compound & symmetry & functional & result \\
\hline
AgZn2F6 & P42/mnm & r2SCAN & minimum zinc–fluorine bond distance d_min 1.96 angstrom; minimum silver–fluorine bond distance d_min 2.09 angstrom \\
Y2ScRh3 & Cmmm & r2SCAN & minimum scandium–rhodium bond distance d_min 2.81 angstrom; minimum yttrium–rhodium bond distance d_min 2.88 angstrom \\
SrIrSi & Cmce & r2SCAN & minimum iridium–silicon bond distance d_min 2.25 angstrom; minimum strontium–iridium bond distance d_min 3.30 angstrom \\
Hf3CuO & No. 63 & r2SCAN & minimum hafnium–oxygen bond distance d_min 2.26 angstrom; minimum hafnium–copper bond distance d_min 2.68 angstrom \\
Y2IrCu & No. 123 & r2SCAN & minimum yttrium–copper bond distance d_min 2.97 angstrom; minimum yttrium–iridium bond distance d_min 2.97 angstrom \\
Tl2PdF4 & No. 139 & r2SCAN & minimum palladium–fluorine bond distance d_min 2.15 angstrom; minimum thallium–fluorine bond distance d_min 2.67 angstrom \\
YMnFeP2 & No. 119 & r2SCAN & minimum iron–phosphorus bond distance d_min 2.29 angstrom; minimum manganese–phosphorus bond distance d_min 2.29 angstrom; minimum yttrium–phosphorus bond distance d_min 3.00 angstrom \\
K2Tb2ZrSe6 & C2/m & r²SCAN+rVV10 & minimum zirconium–selenium bond distance d_min 2.72 angstrom; minimum terbium–selenium bond distance d_min 2.86 angstrom; minimum potassium–selenium bond distance d_min 3.25 angstrom \\
Li2MoBr6 & No. 148 & r²SCAN+U+rVV10 & minimum molybdenum–bromine bond distance d_min 2.56 angstrom; minimum lithium–bromine bond distance d_min 2.69 angstrom \\
YSc2Ga & Cmcm & r2SCAN & minimum scandium–gallium bond distance d_min 2.87 angstrom; minimum yttrium–gallium bond distance d_min 3.01 angstrom \\
Mg2CoRh9 & P4/mmm & r2SCAN & minimum cobalt–rhodium bond distance d_min 2.64 angstrom; first-neighbor distance r(Rh–Rh) 2.64 angstrom; minimum magnesium–rhodium bond distance d_min 2.68 angstrom \\
LaHfBi3 & No. 57 & r²SCAN+rVV10 & minimum hafnium–bismuth bond distance d_min 2.93 angstrom; first-neighbor distance r(Bi–Bi) 3.25 angstrom; minimum lanthanum–bismuth bond distance d_min 3.39 angstrom \\
Pb2Zr3S8 & No. 12 & r²SCAN+rVV10 & minimum zirconium–sulfur bond distance d_min 2.49 angstrom; minimum lead–sulfur bond distance d_min 2.85 angstrom \\
RbAgCuBr6 & No. 8 & r²SCAN+rVV10 & minimum copper–bromine bond distance d_min 2.35 angstrom; minimum silver–bromine bond distance d_min 2.50 angstrom; minimum rubidium–bromine bond distance d_min 3.52 angstrom \\
LaNiIn & No. 62 & r2SCAN & minimum nickel–indium bond distance d_min 2.70 angstrom; minimum lanthanum–nickel bond distance d_min 2.75 angstrom \\
Cs3LaPm2Te6 & No. 12 & r²SCAN+rVV10 & minimum promethium–tellurium bond distance d_min 3.18 angstrom; minimum lanthanum–tellurium bond distance d_min 3.23 angstrom; minimum cesium–tellurium bond distance d_min 3.77 angstrom \\